formula, space group, case, functional, resistivity ρ at 300 K [uOhm cm]
NiAs-type TiAs, -, -, PBEsol, 37.6
Hf4N2AsTe, "P-6m2, hexagonal", -, r2SCAN, 45.4
yttrium palladium aluminum germanide Y3PdAl3Ge2, "P-62m, hexagonal", -, PBEsol, 51.0
Al-Zn compound AlZn, "Cm, monoclinic", -, PBEsol, 4.5
W-V-Pd compound WVPd4, "P4/mmm, tetragonal", -, PBEsol, 12.7
yttrium lanthanum silicide YLaSi2, "Amm2, orthorhombic", using the CaLaSi2 cell parameters, r2SCAN, 49.7
Sr-Au-In compound Sr2AuIn3, "Cm, monoclinic", -, PBEsol, 41.5
Zr4GeC2P, "P-6m2, hexagonal", -, r2SCAN, 34.8
Ti-W-Cu compound TiWCu, "P4/nmm, tetragonal", -, r2SCAN, 14.2
indium gallium telluride In2GaTe3, "P-3m1, trigonal", +1% equibiaxial strain in (0001), PBEsol, 24.3
Nb-Mo compound Nb2Mo3, "I4/mmm, tetragonal", -, PBEsol, 5.0
Rh2BaAsP, "I4mm, tetragonal", -, r2SCAN, 40.6